| compound | symmetry | method | E_mix (ref. Sn2Si3 and Sn2Ge3, both Imm2) [meV atom⁻¹] |
|---|---|---|---|
| ordered Sn0.4Si0.1Ge0.5 | No. 44 | GFN1-xTB (tight binding) | -47.26 |